Crystal & Space group & Functional & Interband ε$_2$ at 3 eV & Interband ε$_2$ at 5 eV \\
\hline
Bi$_2$AuO$_5$ & P4/ncc & r2SCAN & 2.5 & 9.3 \\